DFT results

[MS0] half-Heusler ZrRhSb: calculated direct band gap = 2.222 eV